Simulation summary

Ti in P6/mmm, +1.2% uniaxial strain along [1-100] by spline MEAM (force field) (remark: without LO-TO splitting) → maximum zone-center phonon frequency (no LO-TO splitting) 213 1/cm
LiTlO2 in P3m1 by PET-OMAD-S (machine-learned potential) → cell volume per atom 12.9 A^3/atom
Al3Mo3Nb2TaTi3 in No. 35 by PET-OMAD-S (machine-learned potential) → arithmetic mean of the Voigt and Reuss shear moduli 69.55 GPa, Young's modulus E in the Hill approximation 181.3 GPa, maximum phonon frequency at Γ (simulation cell) 322.2 1/cm, mixing enthalpy with respect to P4mm TiNbMoAl and P4mm TiTaMoAl 0.355 meV/atom, ν_VRH 0.304, vL (polycrystal) 5.707 km/s
Al7P6As in R3m by DFT (PBEsol) → static k value 10.7
Cd2AuNi in No. 160 by DFT (PBEsol) → Debye temperature (elastic) 172.7 K
InRb3H6 in No. 225 by DFT (PBEsol) → hole conductivity effective mass (directional harmonic mean) 1.677 m_0, arithmetic mean of the Voigt and Reuss shear moduli 3.77 GPa, Young's modulus E in the Hill approximation 10.63 GPa, C11 39.60 GPa, C12 10.15 GPa
Au5Ca in No. 191 by DFT (PBEsol) → ρλ product along [001] 8.843 10⁻¹⁶ Ω m²
PtPd3Ti2Zr2Si4 in No. 42 by r2SCAN meta-GGA → hole conductivity effective mass (directional harmonic mean) 0.665 m_0, maximum phonon frequency at Γ (simulation cell) 341.1 1/cm, mixing enthalpy with respect to P-4m2 ZrTiPt2Si2 and P-4m2 ZrTiPd2Si2 0.693 meV/atom
RhPt2Sn in P4/mmm, -2.4% uniaxial strain along [110] by r2SCAN meta-GGA → wavenumber of the lowest-lying optical phonon at the Brillouin zone centre (negative if imaginary) 96.94 1/cm
HgCs2ClBr3 in No. 71, -1% biaxial strain in the (100) plane by r2SCAN meta-GGA → maximum distance from Cl to its first-shell neighbors 2.784 Å, εzz (z normal to the (100) plane) 0.818 %
half-Heusler TiIrAs in F-43m, -1% biaxial strain in the (001) plane by PBE0 → calculated minimum vertical band gap 2.278 eV
SnIn in No. 70 by r2SCAN meta-GGA → calculated energy band gap 0.00 eV [experiment: SnIn (phase not stated): band gap 0 eV (a metal, no gap)]
Al4CuPtRh2 in No. 21 by MACE-MPA-0 (machine-learned potential) → arithmetic mean of the Voigt and Reuss shear moduli 76.61 GPa, Young's modulus E in the Hill approximation 200.1 GPa, ν_VRH 0.306, vL (polycrystal) 5.667 km/s, transverse sound velocity vt of the polycrystalline aggregate 2.998 km/s, Debye temperature (elastic) 414.6 K
Al2ScYN4 in No. 12 by r2SCAN meta-GGA → calculated minimum vertical band gap 2.125 eV
W2Ru3PtNi2 in Fmmm by DFT (PBEsol) → B0 313 GPa
Nb2SrCa2BaO9 in No. 164 by DFT (PBEsol) → calculated energy band gap 3.14 eV